With DFT (r2SCAN), we obtain for the β-Ga2O3 (201)-TB (remark: may depend on the cell's size) a nearest-neighbour Ga–Ga distance of 2.98 Å, a min. Ga–O distance, d_min of 1.81 Å and a nearest-neighbour O–O distance of 2.47 Å.